{"formula": "monoclinic Ag3P11", "sg": "Cm, No. 8", "xc": "vdW-DF3-opt1", "CBM effective mass [m_e]": 0.51}
{"formula": "monoclinic Zr3Pd2Ni2P4", "sg": "Pm, No. 6", "xc": "SCAN+rVV10", "remark": "doubtful: it includes the strain energy of another functional's geometry", "formation energy [eV atom⁻¹]": -1.10}
{"formula": "orthorhombic TaNb2WS8", "sg": "Imm2, No. 44", "xc": "rev-vdW-DF2", "atomic volume [A^3/atom]": 18.6}
{"formula": "cubic PuRu", "sg": "Pm-3m, No. 221", "xc": "AM05", "remark": "doubtful; without LO-TO splitting", "maximum zone-center phonon frequency (no LO-TO splitting) [1/cm]": 126}